Simulation summary

Compound & Space group & System & Method & Remark & ¹⁷O quadrupole coupling constant [MHz] & Local spin population from Voronoi analysis [electrons] \\
\hline
HfO₂ & #29 & Mg_Hf-Hᵢ pair, charge 0, spin 1/2, about C1 symmetry, nucleus: O with 1 Mg at 2.10 Å and 2 Hf at 2.24 to 2.27 Å, with the most spin & r²SCAN on HSE06 geometries & this charge is never the stable one; the electron may be partly the host's own & -12.9 & 0.768 \\
monoclinic O₂Zr & - & Ta_Zr-Y_Zr pair, charge +1, spin 1/2, about C1 symmetry, nucleus: O with 3 Zr at 2.07 to 2.18 Å, 2.68 Å from the atom with the most spin & r²SCAN on HSE06 geometries & - & 1.12 & 0.084 \\
alpha-Al₂O₃ & #167 & Hf_Al-V_O pair, charge 0, spin 1/2, about C1 symmetry, nucleus: O with 3 Al at 1.83 to 1.96 Å and 1 Hf at 2.14 Å, 2.14 Å from the atom with the most spin & r²SCAN on HSE06 geometries & - & 2.52 & 0.052 \\
HfO₄Zr & #7 & Sb_Hf, polar orthorhombic phase, Hf and Zr in alternate (001) planes, charge 0, spin 1/2, about C1 symmetry, nucleus: O with 1 Sb at 2.04 Å, 1 Hf at 2.13 Å and 1 Zr at 2.17 Å, 2.04 Å from the atom with the most spin & r²SCAN on HSE06 geometries & this charge is never the stable one & -4.31 & 0.126 \\
β-Ga2O3 & C2/m & C on O's site next to Mg on Ga's site, charge +2, spin 1/2, on the O site with 3 Ga at a mean 1.91 Å and the Ga site with 6 O at a mean 2.00 Å, about C1 symmetry, nucleus: O with 1 C at 1.37 Å and 2 Ga at 1.94 to 2.19 Å, 1.37 Å from the atom with the most spin & r²SCAN on HSE06 geometries & - & -6.84 & 0.078 \\